{"compound": "tetragonal NbPt₆Ga", "space_group": "No. 123", "method": "r2SCAN meta-GGA", "DOS near E_F (about ±0.2 eV) [states/eV per atom]": 0.276, "Hill-averaged shear modulus G_H [GPa]": 90.89, "VRH-averaged elastic modulus E [GPa]": 243.3, "c11 [GPa]": 348.8, "c12 [GPa]": 206.0, "c13 [GPa]": 201.7}